Relaxed structures from a DFT study of Si2Cl6 adsorbed on Si-terminated Mo3Si(110) precovered with 14.8 O per nm²

They can include metastable forms and reference structures, such as a clean host or a free molecule. Learned potentials proposed many of the starting structures, and made any amorphous part.

A slab (Mo48O20Si24), relaxed in rev-vdW-DF2 with the first 32 atoms held:
92
Lattice="11.9807 0 0 -3.9936 11.2955 0 0 0 27.5" pbc="T T F"
Si 5.99 0 6
Si 9.984 1.412 6
Si 1.997 2.824 6
Si 5.99 4.236 6
Si -1.997 5.648 6
Si 1.997 7.06 6
Si 5.99 8.472 6
Si -1.997 9.884 6
Mo 0.499 0.706 6.865
Mo 3.494 0.706 6.865
Mo -0.499 3.53 6.865
Mo 8.486 3.53 6.865
Mo 4.493 6.354 6.865
Mo 7.488 6.354 6.865
Mo 0.499 9.178 6.865
Mo 3.494 9.178 6.865
Mo 7.987 0.706 7.729
Mo 5.99 2.118 7.729
Mo 3.994 3.53 7.729
Mo 1.997 4.942 7.729
Mo 0 6.354 7.729
Mo -1.997 7.766 7.729
Mo 7.987 9.178 7.729
Mo 5.99 10.589 7.729
Mo 1.498 2.118 8.594
Mo 10.483 2.118 8.594
Mo 6.489 4.942 8.594
Mo 9.485 4.942 8.594
Mo 2.496 7.766 8.594
Mo 5.491 7.766 8.594
Mo -1.498 10.589 8.594
Mo 1.498 10.589 8.594
Si 7.961 2.83 9.445
Si 0.029 4.263 9.417
Si 3.968 9.937 9.399
Si 7.955 11.288 9.439
Si 4.064 1.371 9.472
Si 4.016 5.519 9.456
Si 7.973 7.072 9.472
Si 0.016 8.509 9.487
Mo 2.501 3.518 10.347
Mo 1.502 6.269 10.319
Mo 6.488 9.302 10.322
Mo 9.454 0.722 10.403
Mo 5.468 3.477 10.441
Mo -1.467 6.41 10.366
Mo -2.554 9.115 10.352
Mo 6.574 0.763 10.498
Mo 3.913 7.617 10.907
Mo 1.931 0.65 11.036
Mo 0.001 2.142 11.042
Mo 10.057 3.617 11.009
Mo 7.976 4.979 11.1
Mo 5.99 6.41 11.128
Mo 2.037 9.14 11.222
Mo -0.015 10.585 11.385
Mo 4.091 2.035 12.046
Mo -0.309 7.797 12.036
Mo 7.915 2.422 12.079
Mo 0.634 5.064 12.136
Mo 8.305 7.738 12.115
Mo 7.392 10.517 12.143
Mo 3.42 4.846 12.187
O 4.134 9.197 12.27
Mo 4.708 11.193 12.57
Si 5.922 3.882 13.006
O 6.276 7.419 12.969
Si 6.129 0.668 13.102
O 7.528 4.308 13.08
O 1.55 8.316 13.081
O -0.756 9.491 13.133
O 4.512 0.299 13.171
Si -2.123 10.409 13.217
Si 9.997 5.485 13.259
Si 2.757 7.19 13.293
Si 1.543 1.77 13.373
Si 10.507 2.739 13.386
O 2.815 2.846 13.499
O -0.517 6.267 13.466
Si 5.159 8.506 13.491
O 8.578 9.405 13.512
O 9.25 1.659 13.63
O 2.081 5.715 13.606
O 6.037 2.301 13.685
O 4.816 4.804 13.716
O 8.885 6.596 13.653
O 5.947 9.927 13.772
O 0.055 2.313 13.936
O 3.178 11.117 13.979
O 10.122 4.131 14.215
O 1.84 0.386 14.279
O 3.953 7.749 14.329
